Computed values

Calculations on BaPd2 (P6/mmm, No. 191) with DFT (r2SCAN) yield a DOS within ~0.2 eV of E_F of 0.225 states/eV per atom, a G_VRH of 22.22 GPa, a VRH-averaged elastic modulus E of 59.44 GPa, a C11 of 115.4 GPa, a C12 of 70.21 GPa and a C13 of 33.01 GPa. Calculations on GdAuCu4 (F-43m, No. 216) with DFT (PBEsol) yield a spin polarization near the Fermi level of -16.70 %. With MACE-MPA-0 (machine-learned potential), we obtain for Pb5SnTe6 (C2/m, No. 12) a G_VRH of 20.36 GPa, a VRH-averaged elastic modulus E of 51.85 GPa, a polycrystalline Poisson's ratio ν (Hill average) of 0.273, a longitudinal sound velocity v_l (polycrystalline) of 2.931 km/s, a speed of sound (shear waves, polycrystal) of 1.637 km/s and a Θ_D (elastic) of 165.9 K. Calculations on LiAlO2 (R3m) with DFT (PBEsol) yield a median energy of optical excitations of 9.719 eV. Calculations on Ti4O5 (I4/m, No. 87) (-2% (001) biaxial strain) with GFN1-xTB (tight binding) yield an atomic volume of 10 Å^3/atom. Calculations on Nb3Al2Mo4 (P-3m1, No. 164) (-4.5% uniaxial deformation along [1-100], cell otherwise fixed) with TASK yield a DOS within ~0.2 eV of E_F of 0.547 states/eV per atom. Calculations on Mo3B4 (Immm, No. 71) with DFT (PBEsol) yield a compression modulus of 326 GPa. Calculations on V2Fe2PtNi3 (I4mm, No. 107) with DFT (PBEsol) (remark: without LO-TO splitting) yield a maximum zone-center phonon frequency (no LO-TO splitting) of 311 cm-1. Calculations on Ga2Se2Te (I4_1md, No. 109) (-0.5% (100) biaxial strain) with DFT (r2SCAN) (remark: doubtful) yield a m_e* of 0.40 m0. With hybrid DFT (HSE06), we obtain for AgCdAlTe3 (Cm, No. 8) (remark: doubtful) an orientationally averaged effective hole mass (harmonic average) of 0.625 m0. With r2SCAN+rVV10, we obtain for In2CuGeO5 (P3m1, No. 156) (remark: doubtful: the cells may be in different spin or electronic states, so their differences needn't come from the stated change) a DOS within ~0.2 eV of E_F of 0.374 states/eV per atom. With rSCAN, we obtain for Cs4Pb2Cl4IBr3 (Amm2) (remark: doubtful) an extinction coefficient at 193 nm of 0.653.